Computed values

tetragonal ZrAl$_{3}$ (001) grown on hexagonal LaSeF (10$\bar{1}$0) | r2SCAN+rVV10 | minimum atom–atom distance between film and substrate: 2.07 Å | interface dipole potential step ΔV: 0.78 eV
Fm-3m TiN(100) on Fm-3m K2PdCl6(100) | r2SCAN+rVV10 | minimum atom–atom distance between film and substrate: 2.40 Å | interface dipole potential step ΔV: -2.12 eV
rhombohedral Bi (01$\bar{1}$2) grown on tetragonal Zr$_{3}$GeO$_{8}$ (103) | r2SCAN+rVV10 | minimum atom–atom distance between film and substrate: 2.60 Å | interface dipole potential step ΔV: -1.22 eV
cubic Mo (110) grown on orthorhombic CaZrO$_{3}$ (100) | r2SCAN+rVV10 | minimum atom–atom distance between film and substrate: 2.16 Å | interface dipole potential step ΔV: 1.58 eV
hexagonal PdTe (10$\bar{1}$0) grown on tetragonal RuIn$_{3}$ (101) | r2SCAN+rVV10 | minimum atom–atom distance between film and substrate: 2.59 Å | interface dipole potential step ΔV: 0.73 eV
cubic PrMg$_{2}$ (110) grown on tetragonal AgGaS$_{2}$ (101) | r2SCAN+rVV10 | minimum atom–atom distance between film and substrate: 2.43 Å | interface dipole potential step ΔV: -0.98 eV
Fd-3m C(111) on Pnnm In4Te3(010) | r2SCAN+rVV10 | minimum atom–atom distance between film and substrate: 2.26 Å
hexagonal Ti$_{5}$Si$_{3}$ (10$\bar{1}$1) grown on orthorhombic Ba$_{2}$ZnBi$_{2}$ (011) | r2SCAN+rVV10 | minimum atom–atom distance between film and substrate: 2.67 Å | interface dipole potential step ΔV: 0.25 eV